DFT results

Calculations on a neutral hafnium-site vacancy in ordered Hf₀.₅Zr₀.₅N (space group P4/mmm) (in-plane strain: +1% biaxial, plane: (001), cell size: 32 atoms, μi = μi(pure element)) with r²SCAN+rVV10 (remark: doubtful) yield a defect formation energy of 2.35 eV.